Simulation summary

Formula  Symmetry  Case  Functional  Remark  Result
pristine tungsten (110) substrate  -  Ta atom (in C8H24N4Ta; bonded to 4 N, and to W of the surface) of the adsorbed product of the step Ta(NMe2)5 → Ta(NMe2)4* + NMe2*, areal coverage of 0.88 per square nanometer  RPBE ΔSCF on r2SCAN+rVV10 geometries  not checked against measurements; the product may have lower forms; less sure for a transition metal in a compound  core-level Ta 4f7/2 binding-energy shift (relative to Ta bonded to 5 N in gaseous Ta(NMe2)5, after adding the adsorbate-free surface's work function) -0.60 eV
In-Zn-O in the amorphous phase (In:Zn at. ratio 2:1)  -  In atom (bonded to 5 O at 2.09 to 2.32 Å), melt-quench model no. 3, without defects  LAK on r2SCAN geometries  such values missed their lab check, which had only other elements; a learned potential made the glass  ¹¹⁵In C_Q 427 MHz
gaseous Co(C2Me2)(CO)2(NO)  -  name: (2-butyne)dicarbonyl(nitrosyl)cobalt  binary-encounter-Bethe (BEB) theory on Hartree-Fock orbitals with an ωB97M-V threshold  not checked against measurements; its ionization threshold is unsure; spin-contaminated  ⟨σ_ion v⟩ for Maxwellian electrons at kT_e = 2 eV 6.2e-16 m³/s; ⟨σ_ion v⟩ for Maxwellian electrons at kT_e = 3 eV 3.7e-15 m³/s; ⟨σ_ion v⟩ for Maxwellian electrons at kT_e = 5 eV 2.1e-14 m³/s; ⟨σ_ion v⟩ for Maxwellian electrons at kT_e = 10 eV 1.1e-13 m³/s
wurtzite AlN  P63mc  Hf on Al's site next to Zr on Al's site, charge -1, spin 1/2, about Cs symmetry, nucleus: Al with 4 N at 1.87 to 1.89 Å, 2.82 Å from the atom with the most spin, mean of 2 alike  HSE06  the isotropic part lacks core polarization  ²⁷Al isotropic hyperfine coupling constant 0.30 MHz; axial part b of the aluminum-27 hyperfine interaction (A∥ = A_iso + 2b) 2.35 MHz
Hf0.5Zr0.5O2 (polar orthorhombic Pca2₁) doped with Sr on 3.12% of the cation sublattice and charge-balanced by vacancies on 1.56% of O sites  -  (001)-oriented film at 0% epitaxial strain, biaxial, one Zr16Hf15SrO63 special quasirandom structure, uniform switching in which polar layers become spacers and vice versa  LDA  not checked against measurements  energy barrier for polarization reversal 56.1 meV per formula unit; ΔE between final and initial polarization states, E_final − E_initial, with dopants kept on their original sites 22.0 meV per formula unit; spontaneous polarisation along c, taken as half the switched charge 51.8 μC/cm²
pristine (111) facet of Al  -  ordered monolayer of the thiol C12H26S (R-SH → RS* + ½ H2, R = dodecyl), 4.15 molecules/nm², 2 per cell  r2SCAN+rVV10 on rev-vdW-DF2 geometries  this kind of calculation missed its lab check; such changes were mostly too negative; a thicker slab binds a little more weakly  Φ_coated − Φ_uncoated -0.91 eV
cleavage of the Si–N bond of the silicon nitride cluster model Si(OH)3-NH2 by HF in aqueous solution  -  6 additional explicit water molecules, 1 M etchant, associative mechanism  ωB97M-V/SMD//B3LYP-D4  this method missed its lab check; ωB97M-V's Si-N barriers are far below those from measured etch rates  ΔE‡_elec(gas) contribution to ΔG‡ (25 °C) 36.2 kJ mol⁻¹; implicit solvation contribution to the free energy barrier at 25 °C -12.1 kJ mol⁻¹; contribution of the zero-point energy change to the free energy of activation at 25 °C 2.2 kJ mol⁻¹; thermal enthalpy component of the free energy barrier at 25 °C -2.6 kJ mol⁻¹; entropy correction (-TΔS) to the Gibbs activation energy at 25 °C 5.8 kJ mol⁻¹
Co  P63/mmc  under a constant hydrostatic tension of 2 GPa, in shear on (0001) along [1-100], other stresses relaxed, stress and strain counted from the hydrostatic state  RPBE  -  true shear stress at a shear strain of 1.4% 1.23 GPa; true shear stress at a shear strain of 3.5% 2.98 GPa; true shear stress at a shear strain of 5.2% 4.25 GPa; true shear stress at a shear strain of 6.1% 4.71 GPa; true shear stress at a shear strain of 7% 5.06 GPa; true shear stress at a shear strain of 8.8% 5.17 GPa
the second intermediate in the aqueous cleavage of the Zn-O bond of Zn(OH)(H2O)2-OSn(OH)3 (a cluster model of an oxide of In, Ga, Zn or Sn, such as IGZO or ITO) by H2O2 (keeping its O-O bond)  -  3 further explicit waters, etchant at 1 mol/L, a path on which the metal first binds the new group; at this point: with the bond whole and a new group other than water on the metal  ωB97M-V/SMD//B3LYP-D4  -  WBI of the Zn–O bond to the leaving group 0.15; intrinsic atomic orbital (IAO) charge on the Zn center 1.56 e; leaving O atom charge (IAO) -0.99 e
reaction Hf(N(CH3)2)Cp(NH)* + H* → HfCp(NH)* + HN(CH3)2* on Hf/N-terminated HfN(100)  -  -  optB88-vdW//rev-vdW-DF2  the same calculation in rev-vdW-DF2 missed its lab check; a lower minimum lies just before the saddle  transition-state energy relative to the separately adsorbed reactants 2.06 eV
Ga-Zn-O in the amorphous phase (Ga:Zn at. ratio 5:1)  -  Ga atom (with a share of the trapped electrons; neighbours O at 1.90, 1.91, 2.13 and 2.14 Å; nearest metal Ga at 2.38 Å; 4.44 Å from the defect) at interstitial H (charge -1; as a hydroxyl; nearest metals Ga at 2.3 Å, Ga at 2.4 Å, Ga at 2.6 Å, Ga at 2.7 Å and Zn at 3.1 Å)  r2SCAN ΔSCF  not checked against measurements; a learned potential made the glass; metals trap two of the electrons; without the cell's charged background, about 0.2 eV higher per unit of positive charge  Ga 2p core-level binding energy shift relative to the Ga average in the defect-free film -0.38 eV
hydroxylated anatase TiO2(001), with 4.7 terminal OH per nm²  -  reaction O-H* + Si2Cl6 → O-Si(SiCl3)Cl2* + HCl (first ligand exchange; SiCl3 = trichlorosilyl), 1.28 nm² cell  transition-state theory on rev-vdW-DF2//r2SCAN+rVV10  r2SCAN+rVV10 missed its lab check on barriers; other bonds change too; the saddle may be that of another motion  common logarithm of the rate constant in s⁻¹ for going from an intermediate over the barrier at 300 °C 8.9; common logarithm of the rate constant in s⁻¹ for going from an intermediate over the barrier at 400 °C 9.6
bare, unpassivated NiSi(010) (space group No. 62, Pnma setting, b shortest)  -  F atom (bonded to Ta; F-Ta 1.84 Å) of intact adsorbed TaF5, areal coverage of 0.89 per square nanometer  r2SCAN+rVV10  the thin slab distorts; the surface is metastable, as it has a lower form; partly dissociated, with a bond stretched by over 18%; at best metastable, as a reacted form is lower  height z (z = 0 at the top heavy atom of the adsorbate-free surface) 3.1 Å
Ga vacancy near the interface of SiO2 on polar GaN  -  3.3 Å into GaN from interface 1, Ga-face (0001) GaN against SiO2, site bonded to 4 N, E_F at the GaN VBM, μ_Ga from α-Ga  HSE06  one site in one model; a broken-symmetry spin state; a hybrid's energy for a metal is a doubtful reference; not checked against measurements  defect formation energy E_f for q = +1 6.90 eV
Fe segregated to the coincidence interface between Cu(111) and Ru(0001)  -  one solute per 0.72 nm² of interface, lattice-matched at 13:12 surface cells with a 16.1° twist, mismatch strain of -2.7% and -2.7% taken up by Ru  PBEsol  the same calculation in r2SCAN missed its lab check; an idealized interface, with no sites tried inside the Ru; the conductor would break within itself first  Rice-Wang ΔW_sep per solute, solute retained on the cleaved Cu surface (< 0 embrittling) 0.38 eV
polar orthorhombic (Pca21) Hf0.5Zr0.5O2 with Zn on 6.25% of the cation sites and W on 6.25% of the cation sites  -  cell and ions relaxed to zero stress, single Hf14Zr14Zn2W2O64 SQS cell  r2SCAN  -  average low-frequency dielectric constant at constant strain 25.4; low-frequency dielectric constant along [100], the long axis, at constant strain 21.5; b-axis static k value at fixed strain 27.9; ε_33^S (static, polar axis c) 26.7
Si(111), with one Cl on each top Si atom  -  reacted Si2H6 (split into SiH3 (on Si) and ClH3Si (with Cl from the slab, with no bond to the surface)), coverage 0.87 per nm²  r2SCAN on r2SCAN+rVV10 geometries  other products may be lower  vacuum level with the adsorbate relative to that of the adsorbate-free surface -0.21 eV
sublimation Ga2(C9H14N2)2(Me)2(s) → Ga2(C9H14N2)2(Me)2(g) (C9H14N2 has SMILES CC(C)(C)[N-]Cc1ccc[n-]1)  -  molecular solid, C2/c, 4 f.u. per primitive cell, assumed isostructural with the aluminum analogue  PBE0-D4//rev-vdW-DF2  the same calculation in rev-vdW-DF2 missed its lab check on differences between like compounds  electronic sublimation energy (no vibrational corrections) 145.6 kJ mol⁻¹; Δ_subH at 298 K (approximated by static Δ_subE − 2RT) 140.6 kJ mol⁻¹; D4 dispersion contribution to the static sublimation energy 140.6 kJ mol⁻¹
WC  No. 187  Au solute, chemical potentials bounded by the elemental phases or spontaneous vacancy formation, competing compounds not considered  r2SCAN  this method missed its lab check; this route is in doubt  W-rich equilibrium activation enthalpy of diffusion via V_C, with its most stable site as the zero of energy 9.36 eV; equilibrium E_a for C-vacancy-assisted diffusion from the ground-state site, C-rich 10.74 eV
GeSe in non-crystalline form  -  reaction Ge-Ge + HF → Ge-F + H-Ge of one molecule with one Ge-Ge bond, lowest among the bonds of this kind examined  rev-vdW-DF2 on r2SCAN+rVV10 geometries  barely checked against measurements; a learned potential made the glass; probably about 0.2 eV too low, to judge by coupled cluster on molecules  E(TS) − E(free molecule) − E(empty glass) 0.41 eV
c-In2O3  -  Pb-on-In substitution, In site with C2 symmetry, charge state +1, free-carrier scattering neglected, defect concentration 1 × 10²⁰ cm⁻³  r2SCAN + T-matrix and Boltzmann transport  this method missed its lab check on dopants that give free carriers; the defect's scattering is probably a little low  LTC at 300 K with the defect modelled solely by changes in interatomic force constants 13.3 W/m·K
pristine (0001) facet of Ru  -  ordered monolayer of the amine C18H39N (R-NH2 → RNH2*, R = octadecyl), 3.97 molecules/nm², 1 per cell  r2SCAN+rVV10 on rev-vdW-DF2 geometries  not checked against measurements  ΔE_rxn per molecule (vs uncoated surface + gas, negative if favourable) -2.73 eV; work function Φ of the uncoated substrate 5.16 eV
HfO2 (polar orthorhombic Pca2₁) doped with Mg on 6.25% of the cation sublattice and charge-balanced by vacancies on 3.12% of O sites  -  film constrained in plane to the (001) net of the polar phase, biaxially strained by -2%, own lowest-energy orientation, alloy modeled by one Hf30Mg2O62 SQS  HSE06 on r2SCAN+rVV10 geometries  not checked against measurements  highest occupied level relative to that of the polar Pca2_1 film, aligned at the anions -0.09 eV; conduction band edge relative to that of the polar Pca21 film, with levels aligned at the anions -0.16 eV
ordered In0.5Al0.5P  No. 115  Nb-on-Al substitution  r2SCAN  the spin is unsure  N_unpaired (q = +2) 0.0; N_unpaired (q = +1) 1; N_unpaired (q = 0) 2; N_unpaired (q = -1) 3; local magnetic moment on the Nb atom in charge state +1, within its PAW sphere 0.70 μB; local magnetic moment on the Nb atom in charge state 0, within its PAW sphere 1.27 μB
abstraction reaction Cu(dmap)2 + CH3 -> Cu(CH3N(CH3)CH2C(CH3)O)(dmap) + CH4 (gas phase)  -  dmap: 1-dimethylamino-2-propoxide  PW6B95-D3(BJ)//ωB97X-D3(BJ)  the same calculation in ωB97M-V missed its lab check on transition metals' reaction enthalpies  reaction enthalpy ΔH_r (298 K) -165.0 kJ mol⁻¹
transition state of the gas-phase silylation Ir(EtCp)(CO)2 + SiH4 → Ir(SiH3)(CO)2 + EtCpH  -  singlet path, step 2 of 2; EtCpH: 1-ethylcyclopentadiene  ωB97X-D3(BJ)  -  imaginary frequency magnitude 775 cm⁻¹; Ir···H separation in the additional bonding contact between the reactants 1.69 Å; Mayer bond order (MBO) of the additional Ir–H bond linking the reactants 0.51; C···Si separation in the additional bonding contact between the reactants 2.91 Å; Mayer bond order (MBO) of the additional C–Si bond linking the reactants 0.12; Hirshfeld partial charge summed over the first reactant's atoms 0.08 e
clean β-Si3N4(0001) surface  -  surface N atom (bonded to 2 Si, and to Si of the adsorbate; 0.1 Å below the adsorbate-free surface's top heavy atom; one of 2 alike) beside intact adsorbed Si2Cl6, areal coverage of 0.67 per square nanometer  PBEsol ΔSCF on r2SCAN+rVV10 geometries  its lab check passed, but had no case like this; the surface is metastable, as it has a lower form; partly dissociated, with a bond stretched by over 18%; at best metastable, as a reacted form is lower  E_B(N 1s) (adsorbate-free surface E_vac = 0, calibrated to one experimental line) 402.96 eV; N 1s BE shift from the substrate signal 0.15 eV
(001)-oriented monoclinic ZrO2 after surface hydroxylation (7.5 × 10¹⁴ OH/cm² in bridging sites)  -  surface O atom (bonded to 2 Zr, and to Ta of the adsorbate; 0.6 Å below the adsorbate-free surface's top heavy atom; one of 2 alike) beside the adsorbed product of the step O-H* + Ta(NtBu)(NEt2)3 → O-Ta(NtBu)(NEt2)2* + HNEt2, areal coverage of 0.93 per square nanometer  r2SCAN on r2SCAN+rVV10 geometries  the product may have lower forms  O Bader charge (ground state) -1.32 e; O Bader charge (core-hole state, incl. hole charge) -0.82 e; difference between the highest and lowest initial-state O 1s shifts of like atoms 0.16 eV
Ga-Zn-O in the amorphous phase (Ga:Zn at. ratio 1:2)  -  Ga atom (bonded to 4 O; 2.90 Å from the defect) at an O vacancy holding two H (charge +2; as one H on metal and a hydroxyl; the missing O was bonded to 2 Ga and 1 Zn; nearest metals Ga at 1.9 Å, Ga at 1.9 Å, Ga at 2.9 Å, Zn at 3.0 Å and Zn at 3.3 Å)  r2SCAN  such values missed their lab check; a learned potential made the glass  ⁷¹Ga quadrupole coupling C_Q (eQV_zz/h) -5.6 MHz; asymmetry η_Q of the quadrupole coupling tensor 0.64
TS1 for Y–O cleavage by H3PO4 in the Y2O3 cluster model Y(OH)2(H2O)-OY(OH)2(H2O) in aqueous solution  -  3 further explicit waters, etchant at 1 mol/L, a path on which the metal first binds the new group; at this point: Y-O forms  B3LYP-D4/C-PCM  -  r(Y–O_leaving) 2.236 Å; imaginary frequency magnitude 62 cm⁻¹; length of the partially formed Y-O bond 3.192 Å; angle between the forming bond and the leaving-group bond 81 degrees
HfSiO4  No. 141  Bi-on-Si substitution  r2SCAN  -  net atomic charge of Bi from Bader analysis, defect charge state +1 2.49 e; net atomic charge of Bi from Bader analysis, defect charge state -1 1.91 e; net atomic charge of Bi from Bader analysis, defect charge state -2 1.41 e; net atomic charge of Bi from Bader analysis, defect charge state -3 1.07 e; net atomic charge of Bi from Bader analysis, defect charge state -4 0.67 e; net atomic charge of Bi from Bader analysis, defect charge state -5 0.04 e
short-circuited Al(001)/PbTiO3(001)/Al(001) capacitor with a tetragonal P4mm film  -  16-cation-plane film, TiO2-terminated at the bottom and PbO-terminated at the top, Al (fcc) strained to the film in-plane lattice, sharp interfaces, single domain, polarization up toward the top electrode, plane numbering starting at the interface the polarization points away from  r2SCAN+rVV10  not checked against measurements  mean Bader charge per cation in cation plane 7 2.28 e; mean Bader charge per cation in cation plane 8 1.42 e; mean Bader charge per cation in cation plane 9 2.28 e; mean Bader charge per cation in cation plane 10 1.42 e; mean Bader charge per cation in cation plane 11 2.28 e; mean Bader charge per cation in cation plane 12 1.42 e